## 3C-SiC [F-43m], Fe on C's site, charge +2, 2 unpaired electrons, Fe relaxed off the site, like an interstitial beside a vacancy, no free-carrier scattering
r²SCAN + T-matrix and Boltzmann transport results
remark: this method missed its lab check on dopants that give free carriers; the defect's scattering is probably a little low; leaves out scattering by the defect's spin or reorientation; may not be converged in the phonon mesh
threshold defect concentration (lowering the lattice thermal conductivity at 300 K by 10%): 2.1e+18 cm⁻³
threshold defect concentration (lowering the lattice thermal conductivity at 300 K by 50%): 4.4e+19 cm⁻³